{"formula": "B1 Ga1 In1 N3", "sg": "P3m1, trigonal", "xc": "B3LYP", "calculated min. direct gap [eV]": 2.253}
{"formula": "ordered Cd₀.₅Zn₀.₅Te", "sg": "P4̄m2, tetragonal", "case": "+0.8% uniaxial strain along [001]", "xc": "Stillinger-Weber (force field)", "cell volume per atom [Å³ per atom]": 31.1}